Simulation summary

According to transition-state theory on optB88-vdW//r²SCAN+rVV10, the reaction O-H* + HfCl4 → O-HfCl3* + HCl at a full inhibitor layer of bis(dimethylamino)dimethylsilane (bound by SiMe2(NMe2)2 + H* → SiC4H12N* + C2H7N; 2.1 per nm²) on amorphous SiO₂ with 4.1 OH per 100 Å² of surface (1.45 nm² slab cell, gas phase at 10 Pa) (remark: not checked against measurements; from a constrained structure, not a true saddle; one patch of a glass that a learned potential made; the slab has a lower form; the top may be a constrained point on the way into the layer; with estimated vibrations) has a base-10 logarithm of the reactive sticking coefficient, 250 °C of -0.3.
At the transition-state theory on rev-vdW-DF2//r²SCAN+rVV10 level, the reaction [CH3O3S]* + MoCl5 → Cl* + [CH3O3S]MoCl4* at a full inhibitor layer of methanesulfonic acid (bound by MeSO3H → CH3SO3* + ½ H2; 5.6 per nm²) on bare TiN(100) surface (1.78 nm² slab cell, gas phase at 10 Pa) (remark: not checked against measurements; from a constrained structure, not a true saddle; with estimated vibrations) shows a base-10 logarithm of the reactive sticking coefficient, 400 °C of -36.1.
According to transition-state theory on r²SCAN+rVV10, the reaction MoO2Cl2 → MoO2Cl* + Cl* at a full inhibitor layer of benzenethiol (bound by PhSH → C6H5S* + ½ H2; 2.0 per nm²), less one molecule per cell, on clean molybdenum (110) surface (1.54 nm² slab cell, gas phase at 10 Pa) (remark: not checked against measurements; an upper limit; with estimated vibrations) has a base-10 logarithm of the reactive sticking coefficient, 400 °C of 0.0.
At the transition-state theory on optB88-vdW//r²SCAN+rVV10 level, the reaction MoO2Cl2 → MoO2Cl* + Cl* at a full inhibitor layer of aniline (bound by aniline → C6H6N* + ½ H2; 4.0 per nm²), less one molecule per cell, on Ru(0001)-(2×2)-O (0.25 ML, hcp sites) (1.76 nm² slab cell, gas phase at 10 Pa) (remark: not checked against measurements; an upper limit; with estimated vibrations) shows a base-10 logarithm of the reactive sticking coefficient, 400 °C of -0.3.
According to transition-state theory on optB88-vdW//r²SCAN+rVV10, the reaction OH* + OctPO3H2 → C8H18O3P* + H2O (with further changes of bonds; OctPO3H2 = octylphosphonic acid) on amorphous HfO₂ with 6.7 OH per 100 Å² of surface (2.39 nm² slab cell, gas phase at 10 Pa) (remark: r2SCAN+rVV10 missed its lab check on sticking probabilities; a lower path may exist; no saddle was found; one patch of a glass that a learned potential made; with estimated vibrations) has a base-10 logarithm of the reactive sticking coefficient, 250 °C of 0.0.
At the transition-state theory on r²SCAN+rVV10 level, the reaction Mo(C6H6)2 → C12H11Mo* + H* (by C-H scission) at a full inhibitor layer of aniline (bound by aniline → C6H6N* + ½ H2; 2.7 per nm²) on clean tungsten (110) surface (1.48 nm² slab cell, gas phase at 10 Pa) (remark: not checked against measurements; a structure isn't fully relaxed; the inhibitors move aside, over an unknown barrier; with estimated vibrations) shows a base-10 logarithm of the reactive sticking coefficient, 250 °C of -6.3.
At the transition-state theory on rev-vdW-DF2//r²SCAN+rVV10 level, the reaction O-H* + Ru(EtCp)2 → O-Ru(EtCp)* + EtCpH (Ru(EtCp)2 = bis(ethylcyclopentadienyl)ruthenium) at a full inhibitor layer of pyridine (bound by pyridine → C5H4N* + H*; 2.0 per nm²) on amorphous MoO3 with 4.1 OH per nm² (a model of molybdenum's native oxide) (1.46 nm² cell, gas at 10 Pa) (remark: not checked against measurements; a higher saddle may lie on the way; no saddle was found; one patch of a glass that a learned potential made; the products lie above the transition state; with estimated vibrations) shows a base-10 logarithm of the reactive sticking coefficient, 250 °C of -12.1.